Task: estimate the r²SCAN result for Ce<sub>2</sub>OsPt<sub>3</sub>Si<sub>4</sub> in #115.
Answer: number of electrons in occupied 5d states per Ce atom 2.4, E<sub>F</sub>-referenced center of mass of the occupied Ce 5d partial DOS -3.04 eV, number of electrons in occupied 4f states per Ce atom 1.1, E<sub>F</sub>-referenced center of mass of the occupied Ce 4f partial DOS -0.55 eV, number of electrons in occupied 5d states per Os atom 7.2 and E<sub>F</sub>-referenced center of mass of the occupied Os 5d partial DOS -2.84 eV

Task: estimate the r²SCAN+rVV10 result for AgSb<sub>4</sub>Se<sub>7</sub> in #164.
Answer: unscreened Drude plasma frequency ħω_p 1.79 eV, lowest of the three principal unscreened plasma energies 0.78 eV, lowest plasmon frequency 16.91 eV, solar absorptance of an opaque sample 51 %, VLT (10 nm film) 15 % and spectral extent of optical hyperbolicity 0.00 eV